With GFN1-xTB (tight binding), we obtain for Ga5AlP3As3 (space group Pmm2) (-1% uniaxial strain along [001]) a strain energy E$_s$ of 0.420 meV per atom and a uniaxial stress (tension positive) of -0.581 GPa.